First-principles data

NiCdC2O6 [R-3, No. 148]
functional: HSE06
computed band gap: 5.1 eV

double perovskite NbLaCa2O6, -1% strain applied along the [001] axis
functional: revTPSS
computed band gap: 3.4 eV